Simulation summary

Crystal  Case  Method  Remark  S 3p character of the excess-electron orbital in the fragmented anion [%]  N 2p character of the excess-electron orbital in the fragmented anion [%]  Root-mean-square radius of the orbital occupied by the excess electron in the dissociated anion [angstrom]
gaseous S(NEtMe)2  name: bis(ethylmethylamido)sulfur  ωB97M-V//ωB97X-D3(BJ)  the ion is at best metastable  67  22  1.8